DFT results

formula; space group; case; theory; remark; result
SrCrF6; R-3m; (11-20) surface, 3.6 Å film; MS0; -; largest spin moment on one atom 1.872 μB
Sn5GeSe6; C2/m; neutral Sn-on-Se antisite (site 1 of 2), 36-atom cell; DFT-LDA; -; largest spin moment on one atom 0.000 μB
HoSI; Pmmn, No. 59; 2D sheet, layer number N = 1; DFT-LDA; -; largest spin moment on one atom 3.979 μB
RbMgCrBr6; P312; (11-20) surface, 10.0 Å film; r2SCAN+rVV10; -; largest spin moment on one atom 2.955 μB
wurtzite GaN; P6_3mc, No. 186; vanadium dopant on a Ga site, 1 of 24 replaced; DFT (PBEsol); doubtful: two programs disagree under PBEsol; largest spin moment on one atom 1.443 μB
BaMnPF; P4/nmm, No. 129; -; HSEsol; -; largest spin moment on one atom 3.503 μB
lanthanum scandium titanium oxide La2ScTiO6; P2_1/c, No. 14; (010) surface, 8.5 Å thick; r2SCAN+D3(BJ)-ATM; -; largest spin moment on one atom 0.668 μB
vanadium gallium oxide V3GaO8; P1, No. 1; -; DFT-LDA; -; largest spin moment on one atom 0.988 μB
potassium gold cobalt oxide K2AuCoO4; Amm2, No. 38; (010) surface, 4.4 Å thick; DFT (PBEsol); -; largest spin moment on one atom 1.452 μB
ordered CsCl0.75Br0.25; Pm-3m, No. 221; neutral vacant Cs site (Va_Cs) (next to 2 Br and 4 Cl), supercell size: 32 atoms; DFT-LDA; -; largest spin moment on one atom 0.159 μB
Rb5RhSeO2; P4/mmm, No. 123; -; BLYP; -; largest spin moment on one atom 1.282 μB
Li12Nb4PO13; P1, No. 1; -; WC; doubtful; largest spin moment on one atom 0.003 μB
Cs2NiPdC4N4Br2; I4/mmm, No. 139; -; PBEsol+SOC; -; "largest spin moment on one atom 1.440 μB; largest orbital moment on one atom, in size 0.104 μB"
magnesium manganese bromide Mg2MnBr6; P-31m, No. 162; -; DFT-LDA; -; largest spin moment on one atom 4.258 μB
copper zirconium bromide CuZrBr6; C2, No. 5; -; r2SCAN+D3(BJ); -; largest spin moment on one atom 0.489 μB
nickel tantalum oxide NiTaO4; I4_1md, No. 109; (100) surface, 9.8 Å thick; r2SCAN meta-GGA; doubtful: two programs disagree under PBEsol; largest spin moment on one atom 1.587 μB